We ran DFT (r2SCAN) on Li₂NbBiO₆ [R3, No. 146] ((0001)-plane biaxial strain: -1.5%) and found that its m_e* is 0.65 m_0.
We ran PBE+U on titanium orthosilicate (TiSiO₄) [F4̄3m, No. 216] and found that its m_e* is 4.39 m_0.
When Mg₂Zn₂TeSe₃ [Fmm2, No. 42] is calculated with DFT-PBE, the m_e* is 0.14 m_0.
When InGa₃O₆ [Cm, No. 8] (under 6 GPa) is calculated with DFT-PBEsol, the m_e* is 0.21 m_0.
We ran DFT-PBEsol on hafnium zirconate (HfZrO₄) [P2₁/m, No. 11] ((001)-plane biaxial strain: -0.8%) and found that its m_e* is 0.80 m_0.
We ran DFT (LDA) on InGaO₃ II (uniaxial strain ∥ [0001]: +3%, transverse dimensions constant) and found that its m_e* is 0.18 m_0.
We ran DFT-PBEsol on Al2PAs [Pmn21] (remark: doubtful) and found that its m_e* is 0.31 m_0.
When disodium disilicate (Na₂Si₂O₅) [Ccc2, No. 37] ((001)-plane biaxial strain: -0.5%) is calculated with DFT (r2SCAN), the m_e* is 0.52 m_0.
When Ta₃NbO₁₀ [Pm, No. 6] is calculated with DFT (r2SCAN), the m_e* is 0.74 m_0.
We ran GLLB-SC on Se₅S [P1, No. 1] (uniaxial strain ∥ [001]: +2%, transverse dimensions constant) and found that its m_e* is 0.29 m_0.
When rock-salt magnesium monosulfide [Fm3̄m, No. 225] is calculated with WC, the m_e* is 0.34 m_0.
We ran DFT-PBE on LiAlC [P6₃/mmc, No. 194] and found that its m_e* is 0.29 m_0.